the product complex of the gas-phase silylation Pt(acac)2 + Si2H6 → Pt(SiH3)(acac) + SiH3OC(CH3)(CHC(CH3)(O)), singlet; acac: acetylacetonate; ωB97M-V//ωB97X-D3(BJ) (remark: not checked against measurements); enthalpy at 298 K relative to the separated reactants: -119.7 kJ/mol
the reactant complex of the gas-phase reaction HfCl4 + Si(OH)(OSiH3)3 → Hf(OH)Cl3 + SiCl(OSiH3)3, singlet; second reactant: a molecular model of a lone silanol; surface modeled: silica; r2SCAN-D4//ωB97X-D3(BJ) (remark: not checked against measurements); enthalpy at 298 K relative to the separated reactants: -74.1 kJ/mol